Simulation summary

Within RPBE//r2SCAN+rVV10, the reaction H* + H* → H2(g) (recombinative desorption) at neighbouring atoms of two dimers in one row (Si-H and Si-H) on otherwise clean Si(001)-2×1, strained by −3.0% in its plane (2.22 nm² cell) (remark: r2SCAN+rVV10 missed its lab check on barriers; a state with two lone dangling bonds may have a lower, spin-polarized form) is found to have an activation barrier of 1.66 eV and a reverse barrier (from the adsorbed products) of 0.44 eV.
Within r2SCAN on r2SCAN+rVV10 geometries, the reaction Si-O + H2O → Si-OH + H-O of one molecule with one Si-O bond in densified glassy SiO2 (attack on Si bonded to 4 O, cleaving one typical 1.63 Å bond to O that bridges 2 Si at 131°) (remark: barely checked against measurements; the glass is a bond-switching model; other bonds change too; probably about 0.2 eV too low, to judge by coupled cluster on molecules; includes the molecule's move from another atom, where it may react more easily; the attacked bond doesn't fully break) is found to have an activation barrier (from the molecule's lowest state beside the bond) of 1.77 eV.